ordered Ge<sub>0.25</sub>Si<sub>0.75</sub> (P3m1), (0001) plane strained biaxially by -1.5%; GFN1-xTB (tight binding); hole mass (harmonic mean over directions): 0.328 m_e; energy relative to the unstrained cell: 5.861 meV/atom; mean in-plane stress, positive in tension: -2.825 GPa
ordered Ga<sub>0.5</sub>Al<sub>0.5</sub>N (Pmn2<sub>1</sub>), +1.2% axial strain in the [100] direction; PBE; hole mass (harmonic mean over directions): 0.591 m_e; energy relative to the unstrained cell: 1.433 meV/atom; uniaxial stress, positive in tension: 3.498 GPa
PbCaZr2O6 (P4/mmm); PBEsol (remark: doubtful); hole mass (harmonic mean over directions): 1.831 m_e
HfSrCO (P3m1); SCAN; hole mass (harmonic mean over directions): 1.449 m_e
GeSiC2 (P3m1); revPBE; hole mass (harmonic mean over directions): 0.557 m_e
Ag<sub>3</sub>Cl<sub>2</sub>Br (Immm); GFN1-xTB (tight binding); hole mass (harmonic mean over directions): 0.952 m_e; shear modulus (Hill average): 7.45 GPa; Young's modulus (Hill average): 21.44 GPa; Poisson's ratio (Hill average): 0.439; longitudinal speed of sound in a polycrystal: 3.452 km/s
ordered In<sub>0.5</sub>Al<sub>0.5</sub>BN<sub>2</sub> (P3m1); r²SCAN; hole mass (harmonic mean over directions): 0.660 m_e
ordered W<sub>0.5</sub>Mo<sub>0.5</sub>Se<sub>2</sub> (P-3m1), P = 6 GPa; GFN1-xTB (tight binding); hole mass (harmonic mean over directions): 0.410 m_e
Zn2SSe (P-4m2), +0.75% biaxial strain in the (110) plane; PBE; hole mass (harmonic mean over directions): 0.306 m_e; energy relative to the unstrained cell: 0.533 meV/atom; mean in-plane stress, positive in tension: 0.590 GPa
ordered Sn<sub>0.25</sub>Ge<sub>0.75</sub>Se (Pm), +1% axial strain in the [100] direction; LDA (remark: doubtful); hole mass (harmonic mean over directions): 0.338 m_e
ordered Ge<sub>0.75</sub>Si<sub>0.25</sub>O<sub>2</sub> (C2), (010) plane strained biaxially by +1.6%; PBE; hole mass (harmonic mean over directions): 3.008 m_e; energy relative to the unstrained cell: 0.866 meV/atom; mean in-plane stress, positive in tension: 0.732 GPa
Mo4SSe5Te2 (P3m1), P3m1 order with 12% unlike pairs; PBE+D3(BJ); hole mass (harmonic mean over directions): 0.965 m_e